Computed values

r2SCAN predicts that a W substitutional on Si (WSi) in silicon carbodiimide nitride (Si2CN4) in Aea2 (remark: the spin is unsure) has an unpaired electron count at charge +2 of 0.0, an unpaired electron count at charge +1 of 1, an unpaired electron count at charge 0 of 2, an unpaired electron count at charge -2 of 0.0, an unpaired electron count at charge -3 of 1 and an unpaired electron count at charge -4 of 0.0. PBEsol on HSE06 geometries predicts that a Hg substitutional on Zr (HgZr) in baddeleyite (zirconia) (charge -1, spin 1/2, about C1 symmetry, nucleus: Zr with 7 O at 2.06 to 2.29 Å, 2.11 Å from the atom with the most spin) (remark: this charge is never the stable one; the isotropic part lacks core polarization) has a b(⁹¹Zr) (axial hf coupling, A∥ = a + 2b) of -1.28 MHz. HSE06 on r2SCAN geometries gives an O atom (bonded to 2 In and 1 Zn; to 2 In and 2 Ga without the defect; 3.24 Å from the defect) at an O vacancy holding one H (charge -1; as H on metal; the missing O was bonded to 1 In and 2 Ga; nearest metals Ga at 1.7 Å, Ga at 1.8 Å, In at 2.4 Å, Zn at 2.8 Å and Zn at 3.2 Å) in a-InGaZnO4 (remark: such values missed their lab check; a learned potential made the glass; metals trap two of the electrons, and in HSE06 such forms are almost never as stable as charge +1) a ¹⁷O C_Q of -3.63 MHz. r2SCAN+rVV10 gives an S atom (bonded to Si and Ti of the surface) of reacted SO2 (split into 2 × O (on Si and Ti) and S (on Si and Ti)) on clean C54-TiSi2(001) slab (coverage 0.64 × 10¹⁴ cm⁻²) (remark: the thin slab distorts; the surface is metastable, as it has a lower form; other products may be lower) a S–Si(surf) bond length of 2.24 Å, a S–Ti(surf) bond length of 2.29 Å and a height relative to the topmost heavy atom of the surface before adsorption of 1.9 Å. r2SCAN+rVV10 predicts that the P21/c monoclinic phase of Hf0.25Zr0.75O2 with Ba dopants at 6.25% of cation sites and charge-neutralizing O vacancies at 3.12% of sites (zero stress, one Zr23Hf7Ba2O62 special quasirandom structure (SQS)) (remark: not checked against measurements) has an E − E_Pca2_1 of -13.1 meV per formula unit. r2SCAN predicts that N on Te's site next to a vacancy of Te in ZnTe in F-43m (charge +1, Cs symmetry, local vibrational mode: the 3rd highest of 6 found about its light atoms, mainly a stretch of Zn-N) (remark: the structure may be metastable in r2SCAN; further local modes may be missing) has a harmonic vibrational frequency of 475 1/cm, a harmonic frequency calculated in the 64-atom host supercell with one k-point of 478 1/cm and a harmonic frequency ω with nitrogen-15 substituted for the defect's nitrogen-14 atom of 461 1/cm. r2SCAN+rVV10 predicts that the reaction SiH2Cl2 → SiH2Cl* + Cl* (dissociative adsorption) on bare Al(111) surface (surface cell area 1.10 nm²) (remark: not checked against measurements) has a precursor-state adsorption energy before reaction (negative = bound) of -0.71 eV, an overall reaction energy, from the separated reactants to the product of -0.64 eV and a reaction energy relative to the separated reactants, product at the best site found of -0.83 eV. HISS gives an O vacancy with added 2 H near the interface of SiO2 on the polar faces of 4H-SiC (0.7 Å into the a-SiO2 from interface 2, (000-1) C face of 4H-SiC in contact with SiO2) (remark: one site in one model; not checked against measurements) a ΔE_rxn of passivation by atom exchange with molecular H2 (< 0 if exothermic, mid-gap Fermi level in 4H-SiC) of -2.16 eV.